Calculated properties

| Compound | Symmetry | System | Method | Remark | Smallest-magnitude principal value of the ²⁷Al hyperfine tensor [MHz] | Principal ²⁷Al hyperfine coupling of second-largest magnitude [MHz] | Principal ²⁷Al hyperfine coupling of largest magnitude [MHz] |
|---|---|---|---|---|---|---|---|
| α-Al2O3 | R-3c | vacancy of Al next to interstitial H, charge 0, spin 1, about C1 symmetry, nucleus: Al with 6 O at 1.82 to 1.99 Å, 4.91 Å from the atom with the most spin | HSE06 | the ground state is unsure; the isotropic part lacks core polarization | -9.98 | -11.8 | -11.8 |
| aluminum nitride | - | aluminum-site germanium, charge 0, spin 1/2, about Cs symmetry, nucleus: Al with 4 N at 1.89 to 1.90 Å, 5.22 Å from the atom with the most spin, mean of 2 alike | HSE06 | this charge is never the stable one; the isotropic part lacks core polarization | 10.2 | 10.4 | 11.5 |